1. CeZrF7 (P21): r2SCAN+U calculated E_g (direct) 2.03 eV
2. SrHgSn intermetallic (P6₃mc): r²SCAN V/N 29.3 Å³ per atom
3. Mn2 O4 Si1 (Pc): r²SCAN formation energy ΔE_cp relative to the most competing phases 36 meV atom⁻¹
4. NiCu2Zn (P4/mmm): r²SCAN bulk modulus B 167 GPa
5. Ge2 Li1 Lu1 O6 (P3̄1c), gap: HSE06, wavelength: 589, thickness: 500: an independent-particle absorption spectrum (r2SCAN, shifted to HSE06's gap) calculated absorption onset offset E_onset − E_g 0.22 eV, polarization-dependent absorption edge shift 0.03 eV, linear absorption coefficient at a wavelength of 589 nm 0.00 per μm, photovoltaic efficiency limit for an absorber thickness of 500 nm 0.0 %, index of refraction at 589 nm 1.90, birefringence Δn at 589 nm 0.025
6. tetragonal TlSr₂CoO₅: r²SCAN E_form -1.97 eV per atom
7. CsSnPO4 (P-1): r²SCAN density 3.91 g/cc, cohesive energy 4.85 eV per atom
8. Li3Mo6S8 (R3): r²SCAN E_form -1.00 eV per atom